{"formula": "tetragonal SrAu2O4 (112) on a monoclinic Y2SiO5 (20-1) substrate", "xc": "r2SCAN+rVV10", "separation work [J m⁻²]": 0.99, "shortest nearest-neighbour distance across the interface [Å]": 1.97, "interfacial dipole [eV]": 0.92}
{"formula": "hexagonal Zr (10-10) on a marcasite-type NiSb2 (010) substrate", "xc": "r2SCAN+rVV10", "separation work [J m⁻²]": 3.52, "shortest nearest-neighbour distance across the interface [Å]": 2.74, "contact potential difference Φ(Zr) − Φ(NiSb2) [eV]": -0.83}
{"formula": "Ni2Si (210) (Co2Si structure) with a Ba (110) overlayer", "xc": "r2SCAN+rVV10", "ideal work of separation (W_sep) [J m⁻²]": 2.10, "adhesion energy W_ad (capped at twice the metal's surface energy) [J m⁻²]": 0.80, "contact angle [deg]": 0, "metal–substrate distance [Å]": 2.36}
{"formula": "trigonal Ta2C (0001) on a cubic InSb (111)A substrate", "xc": "r2SCAN+rVV10", "remark": "this method failed a lab check: work of separation", "separation work [J m⁻²]": 3.04}